{"compound": "orthorhombic Sb2Se3", "space_group": "Pnma", "system": "F on Se's site, on the 4c site with 3 Sb neighbours at a mean 2.87 Å", "method": "DD-RSH-CAM", "shortest F–Sb bond length, q = +1 [Å]": 1.95, "F displacement from the ideal lattice site, charge state +1 [Å]": 0.74, "shortest F–Sb bond length, q = -1 [Å]": 1.97, "F displacement from the ideal lattice site, charge state -1 [Å]": 1.16}